Simulation summary

Na2Se2O7 (P-1)
functional: HSE06
computed direct band gap: 5.27 eV
computed E_gap with SO coupling: 5.17 eV

Ag2CdS3SiTe (Cm)
functional: HSE06
computed direct band gap: 1.73 eV

DyAl3(BO3)4 (R32)
functional: HSE06
remark: 4f levels left out
computed direct band gap: 7.53 eV

Nb2O13Te4 (P-1)
functional: HSE06
computed direct band gap: 3.95 eV